| Compound | Space group | Case | Method | Remark | Result |
|---|---|---|---|---|---|
| surface reaction CH2NH2(a) → CH2NH(a) + H(a) on the Si termination of HfSi(210) (unit cell axes b < c < a) | - | - | rev-vdW-DF2 | this method missed its lab check | ETS − EIS, with the adsorbed reactant as initial state 1.04 eV |
| aqueous Si(OSiH3)2(OH)-OSiH3 + HF2⁻ reaction (Si–O cleavage, SiO2 cluster model) | - | 3 added explicit waters, c(etchant) = 1 mol/L, along the associative path | r2SCAN-D4/SMD//B3LYP-D4 | this method missed its lab check | ΔG(separated reactants → reactant complex) at 25 °C 14.9 kJ mol⁻¹; G(TS1) − ΣG(isolated reactants) at 25 °C (Si–F bond formation and 2 H transfers) 37.5 kJ mol⁻¹; G_rel of the 1st intermediate (adduct, T = 25 °C, referenced to separated reactants) 25.6 kJ mol⁻¹; G(TS2) − G(separated reactants) for H transfer at 25 °C 33.5 kJ mol⁻¹; free energy of intermediate 2 (an adduct) with respect to the isolated reactants at 25 °C 30.5 kJ mol⁻¹; Gibbs free energy of TS3 (Si-O bond cleavage) relative to the separated reactants at 25 °C 40.4 kJ mol⁻¹ |
| amorphous Al2O3 with 7.2 OH/nm² | - | reaction C3H9OSi* + H2 → C3H10OSi + H* at a full inhibitor layer of chlorotrimethylsilane (bound by SiMe3Cl + H* → SiC3H9* + HCl; 2.7 per nm²), 1.11 nm² periodic slab, gas held at 10 Pa | transition-state theory on r2SCAN+rVV10 | this method missed its lab check on layers' densities and losses; one patch of a glass that a learned potential made; the slab has a lower form | Arrhenius activation energy of the reaction from the adsorbed state at 250 °C 1.68 eV; log10 of the prefactor of the reaction from the adsorbed state in s⁻¹ at 250 °C 11.4; log10(k/s⁻¹) from the adsorbed state at 250 °C -4.8; log10 of the reactive sticking coefficient at 250 °C -19.6 |
| thermal ALD of Rh on Rh(111) from Rh(CH2CHCH2)(CO)2, then chd | - | doses: 10 Pa for 2 s then 100 Pa for 10 s, with 5 s purges, chd: 1,3-cyclohexadiene | a mean-field microkinetic model on r2SCAN+rVV10//rev-vdW-DF2 (worse than guessing on published processes) | this model missed its lab check; the model has no sink for the precursor's carbon, so any that stays limits growth; the slab's lower magnetic state isn't used; no growth of Rh; that may be false, as this functional puts deposition too far uphill | net Rh atom uptake per ALD cycle at 100 °C 0.047 atoms/nm² |
| fcc Cu(111) slab with one S adsorbate atom per surface supercell | - | lateral cell area of 89 Å² | DFT-r2SCAN | not checked against measurements | share of surface-reflected electrons that conserve k∥ 0.55; interband reflection probability of electrons 0.00 |
| MeOH adsorbed on α-cristobalite SiO2(101) with 2.4 OSiMe3 and 2.4 OH per nm² | - | coverage 0.61 per nm², intact | rev-vdW-DF2//r2SCAN+rVV10 | not checked against measurements; one of several forms of this termination | binding energy to the surface (negative if bound) -0.71 eV |
| Ti2SnC MAX phase | P6_3/mmc | - | DFT-r2SCAN | not checked against measurements | ρλ along the a axis at constant λ 10.4 ×10⁻¹⁶ Ω m²; ρ₀λ product along c (constant mean free path approximation) 26.9 ×10⁻¹⁶ Ω m²; directionally averaged resistivity–mean free path product, constant-λ approximation 13.1 ×10⁻¹⁶ Ω m² |
| RuAl6 | Cmcm | r2SCAN structure, axes b < a < c | PBEsol + Boltzmann transport with a constant mean free path | the same calculation in r2SCAN missed its lab check; so anisotropic that a polycrystal's value can lie far from the mean | effective carrier density derived from the magnitude of the averaged Hall coefficient at 295 K 2.37 ×10²² cm⁻³; μH/λ at 295 K (mean free path λ in nm) 1.09 cm2/V·s |
| a-InGaZnO4 model prepared by cooling at 270 K/ps | - | Ga atom (bonded to 4 O; 3.17 Å from the defect) at interstitial H (charge -1; as H on metal; nearest metals Zn at 1.6 Å, In at 1.8 Å, Zn at 3.0 Å, Ga at 3.2 Å and In at 3.3 Å) | LAK on r2SCAN geometries | such values missed their lab check; a learned potential made the glass; usually not the lowest form at this charge; includes a lasting rearrangement of the glass | C_Q(⁷¹Ga) -21.1 MHz |
| the reaction IrCl* → Ir* + Cl* on Ir(111) | - | - | harmonic transition-state theory on rev-vdW-DF2 | this method missed its lab check on barriers | log₁₀ of the forward rate constant kf (s⁻¹) at 200 °C 0.7; log₁₀ of the forward rate constant kf (s⁻¹) at 300 °C 2.8; log₁₀ of the forward rate constant kf (s⁻¹) at 400 °C 4.2; log10(k_rev/s⁻¹) at 300 °C, per site at unit coverages 10.8 |
| wurtzite GaN | - | B atom occupying a Ga lattice site adjacent to interstitial N, charge +1, spin 1, about Cs symmetry, nucleus: B with 4 N at 1.60 to 1.65 Å, part of the defect, 1.61 Å from the atom with the most spin | DFT-HSE06 | in a test radical the isotropic part was over 25% off the all-electron value | ¹¹B Fermi contact term A_iso 16.4 MHz; axial part b of the boron-11 hyperfine tensor (where A∥ = a + 2b) 5.04 MHz |
| hydroxylated monoclinic ZrO2(-111) (4.5 bridging OH per nm²) with adsorbed CF3COOH | - | adsorbed without dissociation, 0.75/nm² | r2SCAN+rVV10 | at best metastable, as a reacted form is lower in r2SCAN+rVV10; a bond of the surface opens | minimum O-Zr distance between adsorbate O and surface Zr 2.14 Å; minimum C-O distance between adsorbate C and surface O 1.40 Å; r_min(H···O), hydrogen bond O–H···O with adsorbate as H donor 1.67 Å; largest C-O bond length change upon adsorption 0.144 Å; largest O-H bond length change upon adsorption 0.024 Å; largest C-F bond length change upon adsorption 0.011 Å |
| gas-phase dissociation InMe2(SH)⁻ → InMe2⁻ + SH | - | - | ωB97M-V//ωB97X-D3(BJ) | not checked against measurements | ΔE_diss(0 K) 2.79 eV |
| 6-atom copper nucleus on the clean TaC(100) surface | - | non-reacted adsorption configuration | RPBE | the same calculation in r2SCAN+rVV10 missed its lab check | energy of the heaped or upright form less the flat-lying form -0.42 eV |
| amorphous In-Ga-Zn-O (In:Ga:Zn = 2:1:1) | - | O atom (bonded to 3 In and 1 Ga; 3.38 Å from the defect) at an O vacancy holding two H (charge 0; as two H on metals; the missing O was bonded to 2 In and 2 Zn; nearest metals Zn at 2.0 Å, In at 2.1 Å, In at 2.2 Å, Zn at 2.5 Å and Zn at 3.4 Å) | LAK on r2SCAN geometries | such values missed their lab check; a learned potential made the glass | ¹⁷O quadrupole coupling constant (C_Q) -3.46 MHz |
| oxygen interstitial (O_i) in a-In-Ga-Zn-O with In:Ga:Zn = 2:3:1 | - | at a site where it rests at charge 0 as a peroxide ion, with O bonded to Ga at 2.11 Å, In at 2.20 Å, In at 2.54 Å, and O bonded to Ga at 2.16 Å, In at 2.17 Å, In at 2.48 Å, Fermi level at the conduction band minimum, against ½O2 | DFT-HSE06 | a learned potential made the glass; not checked against measurements, and a related check on crystals missed; one site in one model | E_f (q = 0) 0.95 eV |
| Cl2 + holey h-BN system (one molecule on a free-standing single layer, six atoms of one ring removed, 6 rim atoms bearing one H apiece) | - | - | RPBE-D3(0) on r2SCAN+rVV10 geometries | r2SCAN+rVV10 missed its lab check on the few such cases measured; the molecule can also react with the sheet | Ead at the equilibrium physisorption distance (negative means bound) -0.270 eV |
| surface decomposition of SiHCH3* to SiCH3* + H* on the Si termination of Mo3Si(110) | - | - | rev-vdW-DF2 | this method missed its lab check; the top lies below the separated reactants or products | ETS − EIS, with the adsorbed reactant as initial state 0.19 eV |
| rutile TiO2 with 2 Gd for Ti and 1 O vacancy in 8 formula units | - | lowest arrangement found, stress-free, space group Imm2, the ideal rutile cell's axes a ≤ b, single domain at 0 K and fixed strain | DFT-PBEsol | the same calculation in r2SCAN+rVV10 missed its lab check; its symmetry isn't settled; undoped rutile TiO2 comes out much too soft | smallest eigenvalue of the static dielectric tensor 14.2; intermediate principal value of the static permittivity tensor 49.5; max. principal static k-value 52.9 |
| sliding α-In2Se3 vdW bilayer (outer cation planes fourfold coordinated, initial stacking AbBcA BaCcB, final stacking AbBcA CbAaC) | - | strain: -2% biaxial, stacking order: bottom → top, anions: uppercase | optB86b-vdW | not checked against measurements | monolayer 2D elastic constant C11 74.8 N/m; monolayer 2D elastic constant C12 33.3 N/m |
| extra Co atom in hydrogenated amorphous silicon carbide (SiC:H) with 42% H | - | average of the lowest-energy sites of the cells | DD-PBE0 on r2SCAN geometries | not checked against measurements; the glass is a bond-switching model; this method may prefer other sites | charge-state transition level (+1/0) referenced to the VBM 1.71 eV |
| elementary step acac* → CH3CCHC(CH3)O* + O* on CoAl(110) terminated by both Al and Co | - | acac: acetylacetonate | rev-vdW-DF2 | - | d(C–O) at the transition state for the bond being cleaved 1.76 Å; absolute value of the transition-state imaginary frequency, frozen slab 331 cm-1; net QTAIM charge on the adsorbate in the transition state -2.29 e; ZPE correction to Ea,fwd -0.05 eV |
| gas-phase reaction Fe(dmap)3 + H2O → Fe(OH)(dmap)2 + Hdmap | - | dmap: 1-dimethylamino-2-propoxo | PBE0-D3(BJ) | not checked against measurements | molar enthalpy of reaction, Δ_rH_m, at 298 K 9.3 kJ mol⁻¹; reaction entropy at 298 K and 1 bar 55 J/(mol K) |
| isolated system of one neutral cobalt atom and one neutral molybdenum atom | - | vs. Ecm, classical scattering on the repulsive part of V(r), lowest state found | scalar-relativistic PBE0 | not checked against measurements | momentum-transfer cross section at 100 eV 3.58 Å²; momentum-transfer cross section at 300 eV 2.34 Å²; momentum-transfer cross section at 1000 eV 1.36 Å²; momentum-transfer cross section at 3000 eV 0.725 Å² |